Computed values

r²SCAN run on ZnRuTeO6 (P4_2nm) finished: nearest neighbours (Te–O) = 1.94 Å, nearest neighbours (Ru–O) = 1.97 Å, nearest neighbours (Zn–O) = 2.03 Å
r²SCAN run on Y-Zr-Ru compound YZr5Ru6 (Cmmm) finished: shear modulus = 82.7 GPa, Young's modulus = 215 GPa, Poisson ratio = 0.30, density = 9.02 g/cm³, hydrostatic bulk modulus = 178 GPa, universal anisotropy index = 0.49
r²SCAN run on strontium zinc molybdenum nitride Sr2ZnMoN4 (Pmmn) finished: mean Bader charge (Sr) = 1.51 e, mean Bader charge (Zn) = 1.07 e, mean Bader charge (Mo) = 2.11 e, mean Bader charge (N) = -1.55 e
r²SCAN run on Ag4Al3 (C2/m) finished: nearest neighbours (Ag–Al) = 2.75 Å
r²SCAN run on SrCaIr2N2 (P-4m2) finished: plasma frequency = 5.69 eV, rms Fermi velocity = 9.16 ×10⁵ m/s, resistivity times mean free path = 14.0 ×10⁻¹⁶ Ω m², lowest plasma frequency = 1.46 eV, highest plasma frequency = 6.89 eV, resistivity times mean free path along best axis = 9.63 ×10⁻¹⁶ Ω m²
r²SCAN run on Sr2RhIrN2 (Pmmm) finished: shear modulus = 53.9 GPa, Young's modulus = 140 GPa, Poisson ratio = 0.29, density = 7.45 g/cm³, hydrostatic bulk modulus = 99.6 GPa, universal anisotropy index = 3.0
r²SCAN run on silver sulfide (Ama2) finished: nearest neighbours (Ag–S) = 2.40 Å
r2SCAN+rVV10 run on Sr6Bi2NSe (P2_1/c) finished: plasma frequency = 1.94 eV, rms Fermi velocity = 3.16 ×10⁵ m/s, resistivity times mean free path = 43.9 ×10⁻¹⁶ Ω m², lowest plasma frequency = 1.53 eV, highest plasma frequency = 2.32 eV, resistivity times mean free path along best axis = 33.3 ×10⁻¹⁶ Ω m²
r²SCAN run on Zr9Zn4O3 (P63/mmc) finished: states at the Fermi level = 0.53 per eV per atom
r²SCAN run on Ni-Pd-Cu compound NiPd3Cu6 (P2_1/m) finished: states at the Fermi level = 0.30 per eV per atom
r2SCAN + spin-orbit coupling run on ordered BaTe0.5S0.5 (P6_3/mmc) finished: r2SCAN gap with the coupling = 1.67 eV
r2SCAN+rVV10 run on C8H20Br4N2Pb (P21/c) finished: field gradient Vzz (N) = 1.47 ×10²¹ V/m², field gradient's asymmetry (N) = 0.38, quadrupole coupling size (N) = 0.724 MHz, highest NQR line (N) = 0.612 MHz, field gradient Vzz (Pb) = -8.15 ×10²¹ V/m², field gradient's asymmetry (Pb) = 0.27